Formula & Symmetry & System & Method & Remark & Result \\
\hline
hexagonal Ca₆FeN₅ & No. 193 & neutral F interstitial, cell size N_atoms = 24 & r2SCAN+rVV10 & - & net spin magnetic moment per cell 5 Bohr magnetons; largest single-site spin moment (m_max) 2.225 Bohr magnetons \\
Na4CdAs2 & R-3m & Sn substituting for As, 1 in 14 & PBEsol & - & net spin magnetic moment per cell 1 Bohr magnetons; largest single-site spin moment (m_max) 0.121 Bohr magnetons \\
Ni2GeO4 & Fd-3m & Pd substituting for Ni, 1 in 8 & PBEsol & doubtful & net spin magnetic moment per cell 12.08 Bohr magnetons \\
α-germanium telluride & - & substitutional Fe on the Ge site, dopant: Fe, 3.7% & r2SCAN & doubtful: the moment doesn't fit the electron count, so bands are partly filled on this k-mesh & net spin magnetic moment per cell 3.567 Bohr magnetons; largest single-site spin moment (m_max) 3.306 Bohr magnetons \\
Na2LaTlI6 & R3 & neutral I vacancy (site 2 of 2), 30-atom cell & MS0 & - & net spin magnetic moment per cell 1 Bohr magnetons; largest single-site spin moment (m_max) 0.198 Bohr magnetons \\
monoclinic LaY₃Sc₄O₁₂ & No. 6 & substitutional Ti on the Sc site (site 1 of 2), site fraction 1/8 & r2SCAN & - & net spin magnetic moment per cell 1 Bohr magnetons; largest single-site spin moment (m_max) 0.694 Bohr magnetons \\
tetragonal BiAlO₃ & No. 99 & substitutional Cd on the Al site, site fraction 1/8 & GAM & doubtful: the moment doesn't fit the electron count, so bands are partly filled on this k-mesh & net spin magnetic moment per cell 0.590 Bohr magnetons; largest single-site spin moment (m_max) 0.054 Bohr magnetons \\
cubic spinel ZnV₂O₄ & - & substitutional Cu on the vanadium site, site fraction 1/8 & HSE06 & not the ground state; doubtful & net spin magnetic moment per cell 12 Bohr magnetons; largest single-site spin moment (m_max) 1.848 Bohr magnetons \\